DFT results

vdW-DF2 predicts that NbPt2S3Te3 [Cm] has a density of states within about 0.4 eV of the Fermi energy of 0.538 states/eV per atom.
r2SCAN+D3(BJ) gives Sb2Te3Se2 [Cm] a calculated energy band gap of 0.65 eV.
SevenNet-0+D3(BJ) (machine-learned potential) predicts that Sn2PtS6 [C2/m] has an isotropic shear modulus μ (Hill approximation) of 15.76 GPa, a Hill-averaged Young's modulus of 40.91 GPa and a Poisson's ratio (Voigt–Reuss–Hill average) of 0.297.
GGA-PBEsol gives substitutional Si on the B site in Ba2MgB2O6 [R-3m] (with 12.5% silicon) a net μ_spin per cell of 0.999 Bohr magnetons and a largest atomic spin magnetic moment of 0.174 Bohr magnetons.
r²SCAN gives a (001) slab of MnGaGe [I4/mmm] (11.5 Å thin film) a specific surface energy of 0.97 J/m^2.
HISS predicts that a slab cut parallel to the (0001) plane of Mn3Fe (thickness ≈ 12 Å, indexed as {0001} in the underlying hexagonal cell, Co substituted for the outermost Fe) has a work function φ of 4.83 eV.
HSE predicts that a (10-10) slab of Sc4Ru3Ga [R-3m] (5.2 Å thin film) (remark: doubtful: it includes the strain energy of another functional's geometry) has a specific surface energy of 2.05 J/m^2.
r²SCAN gives a neutral C-on-Si antisite (site 2 of 2) in NbSi4C5 [I-4m2] (50-atom cell) an average outward relaxation of the first-neighbor shell around the defect of -0.262 Å and a maximum host-atom displacement of 0.358 Å.
BEEF-vdW gives Ba3Pd3GaSi2Ge6 [Fmm2] (remark: doubtful: it includes the strain energy of another functional's geometry) a formation energy from the elements of -0.52 eV/atom.
r2SCAN+rVV10 predicts that a (100) slab of BaCoSi2 [Pmmn] (5.8 Å thin film) has a specific surface energy of 1.24 J/m^2.
r2SCAN+SOC predicts that Ti3TaC2N2 [R-3m] has a calculated energy band gap of 0.00 eV.
GGA-PBEsol predicts that substitutional Bi on the Te site in a sheet of TaWS3Te (on 1 of 6 sublattice sites) (remark: doubtful) has a work function φ of 5.67 eV.